Calculated properties

Crystal; Case; Theory; Remark; log10 of the pseudo-first-order rate constant (s⁻¹) for reaction of a free site with the gas at 1 Torr and 100 °C; log10 of the pseudo-first-order rate constant (s⁻¹) for reaction of a free site with the gas at 1 Torr and 200 °C; log10 of the pseudo-first-order rate constant (s⁻¹) for reaction of a free site with the gas at 1 Torr and 300 °C; log10 of the pseudo-first-order rate constant (s⁻¹) for reaction of a free site with the gas at 1 Torr and 400 °C; log10 of the first-order rate constant in s⁻¹ for barrier crossing from the adsorbed state at 100 °C; log10 of the first-order rate constant in s⁻¹ for barrier crossing from the adsorbed state at 200 °C
α-cristobalite SiO2(101) with a single-silanol density of 4.9 nm⁻²; "reaction B-O-H* + SiCl4 → B-O-SiCl3* + HCl (next cycle's ligand exchange; following O-H* + BCl3 → O-BCl2* + HCl and then O-BCl2* + H2O → O-BCl(OH)* + HCl and then O-BCl(OH)* + H2O → O-B(OH)2* + HCl; the grafted B is bonded to one O of the surface), periodic cell with a 1.63 nm² cross section"; transition-state theory on rev-vdW-DF2//r2SCAN+rVV10; r2SCAN+rVV10 missed its lab check on barriers; -7.8; -6.0; -4.8; -3.9; -1.8; 1.0